Computed values

With DFT-PBEsol, we obtain for a (100)-oriented Ag4Al5 surface [I4/mmm, tetragonal] (12.8 Å slab) a workfunction of 4.21 eV.
Calculations on a (110)-oriented IrPt8 surface [I4/mmm, tetragonal] (11.7 Å slab) with optB88-vdW yield a workfunction of 5.86 eV.
Calculations on the (11-20) surface of Ti2RhC [R-3m] (8.9 Å film) with DFT-HSE06 yield a workfunction of 3.48 eV.
With vdW-DF-cx, we obtain for a (0001) film of La2Pt6Zn (about 12 Å thick (on the ordered crystal's own axes), with Pd for the outermost Pt) a workfunction of 4.65 eV.
With DFT-PBEsol, we obtain for the (100) surface of MgGa2SiN4 [I-42m] (4.5 Å film) a workfunction of 5.70 eV.
With DFT-HSE06, we obtain for a (110)-oriented Au4Si surface [I-42m, tetragonal] (12.0 Å slab) a workfunction of 4.44 eV.
Calculations on the (010) surface of La5YAs6 [C2/m] (19.3 Å film) with DFT-r2SCAN yield a workfunction of 3.29 eV.
With DFT-PBEsol, we obtain for the (100) surface of La2Ru2Ga2C [C2/m] (12.9 Å film) a workfunction of 3.74 eV.
With DFT-PBEsol, we obtain for a (100) slab of Ta3Mo (roughly 9 Å in thickness, a {110} face of the cubic parent, outermost molybdenum substituted with chromium) a workfunction of 4.69 eV.
With DFT-PBEsol, we obtain for a (10-11)-oriented ScCo6Ge4Si2 surface [P6/mmm, hexagonal] (3.7 Å slab) a workfunction of 4.68 eV.
With DFT-r2SCAN, we obtain for a (311)-oriented Sr2Rh surface [Fm-3m, cubic] (10.9 Å slab) (remark: doubtful: the cells may differ in a second way, such as a distortion that only some of them made, so their differences needn't come from the stated change) a workfunction of 2.47 eV.
Calculations on the (100) surface of Ti2Co2Al [P4/mbm] (10.1 Å film) with DFT-PBEsol yield a workfunction of 3.72 eV.
With DFT (LDA), we obtain for a neutral bismuth-on-sulfur antisite defect (Bi_S) (site 2 of 3) in a sheet of Bi5SbS3Te6 (cell size N_atoms = 30) (remark: doubtful) a workfunction of 5.36 eV.
With DFT-r2SCAN, we obtain for the (010) surface of SrZnSn2 [P21/m] (4.5 Å film) a workfunction of 4.08 eV.
With HSE12s, we obtain for a (100)-oriented Cu5Zn2Al surface [I4/mmm, tetragonal] (9.3 Å slab) a workfunction of 4.37 eV.
With DFT-r2SCAN, we obtain for the (100) surface of SrIrCoSi2 [I-4m2] (6.0 Å film) a workfunction of 3.77 eV.
With DFT-r2SCAN, we obtain for a (101) film of BaCo2N2 (about 8 Å thick (on the ordered crystal's own axes), with Zn for the outermost Co) (remark: doubtful) a workfunction of 3.15 eV.
Calculations on a (001)-oriented Tl2CdGeSe4 surface [I-42m, tetragonal] (10.0 Å slab) with DFT-r2SCAN (remark: doubtful) yield a workfunction of 5.36 eV.
Calculations on a (110)-oriented Fe2Pt4Ni3 surface [C2/m, monoclinic] (10.2 Å slab) with DFT-HSE06 yield a workfunction of 4.49 eV.
Calculations on the (311) surface of fcc Ir [Fm-3m] (6.9 Å film) with HSE03 yield a workfunction of 5.25 eV. When Ir (fcc (A1), Fm-3m) is measured, the work function is 5.4 eV.
Calculations on a (100)-oriented PdCu3 surface [I4/mmm, tetragonal] (7.4 Å slab) with DFT-HSE06 (remark: doubtful: the k-mesh, or the interpolation on it, may be too coarse) yield a workfunction of 4.59 eV.
With DFT-r2SCAN, we obtain for a (10-10)-oriented Mg5Y surface [R32, rhombohedral] (9.6 Å slab) a workfunction of 3.31 eV.
With r2SCAN+D3(BJ), we obtain for an atomically thin sheet of Cu2MoCl6 [R-3, rhombohedral] (2-layer stack) a workfunction of 6.03 eV.
With r2SCAN+rVV10, we obtain for a (001)-oriented VMo2 surface [C2/m, monoclinic] (13.1 Å slab) a workfunction of 4.69 eV.
Calculations on a (10-10) film of Y3Rh2Au3 (about 12 Å thick (on the ordered crystal's own axes), with Pd for the outermost Rh) with DFT-r2SCAN yield a workfunction of 3.39 eV.
Calculations on a (110) slab of Rh5CoAl4 (~8 Å thick, outermost Al replaced by Cu) with DFT-r2SCAN yield a workfunction of 4.82 eV.
With DFT-PBEsol, we obtain for the (11-20) surface of HfZr2 [P6/mmm] (9.9 Å film) a workfunction of 4.27 eV.
With HSEsol, we obtain for the (100) surface of Pt3Pd7 [C2/m] (20.6 Å film) a workfunction of 5.16 eV.
Calculations on a (100)-oriented RhPt3 surface [I4/mmm, tetragonal] (9.7 Å slab) with DFT-HSE06 yield a workfunction of 5.66 eV.
With SOGGA, we obtain for the (001) surface of Ag4Cu [Cmcm] (8.0 Å film) a workfunction of 4.21 eV.
With HSEsol, we obtain for the (010) surface of Ir6Zn5Ge [Cmmm] (12.7 Å film) a workfunction of 5.00 eV.
Calculations on a (001)-oriented Zr6NO2 surface [Pnnm, orthorhombic] (19.4 Å slab) with DFT-r2SCAN yield a workfunction of 2.92 eV.